DFT results

formula; space group; case; method; remark; distance of the deepest defect level from a band edge [eV]; donor ionisation energy (EC − ED) [eV]; EA − EV [eV]
TmAgPo2; P-421m; Po vacancy; r2SCAN+rVV10, against HSE06's band edges; 4f levels left out; 0.21; 0.76; 0.89